rev-vdW-DF2 run on MoOF4(a) → MoOF3(a) + F(a) on the Mo(110) surface with a preadsorbed fluorine density of 10.7 atoms/nm², 1.12 nm² cell (remark: the layer has a lower arrangement that the search missed; the layer rearranges into a higher form than its reference, and a lower one may exist) finished: breaking Mo-F bond distance at the TS = 2.79 Å, modulus of the imaginary harmonic frequency of the transition structure on a rigid slab = 8 cm-1, transition-state net Bader charge of the adsorbate = -1.71 e, ZPE(TS) − ZPE(reactant state) = -0.01 eV